K6Ti2O7 (P21/c), (011) surface
functional: r2SCAN
surface energy σ: 0.43 J m⁻²

Mg2SCl2 (P-3m1, no. 164)
functional: Boltzmann equation in r2SCAN+rVV10
coherence fraction κ_C/(κ_P + κ_C) at 300 K from r2SCAN BTE calculations: 3.41 %
mean relative spectral width of the phonon modes at 300 K from Boltzmann transport theory at the r²SCAN level: 2.11 %

Hg4K3F12 (Im-3, no. 204)
functional: r2SCAN+rVV10, from the Fermi surface
average Drude plasma frequency: 1.89 eV

Fe3Ca8N8 (C2/m, no. 12)
functional: r2SCAN
remark: only rough, in a semimetal
principal plasma energy ratio ħω_p,mid/ħω_p,max: 0.86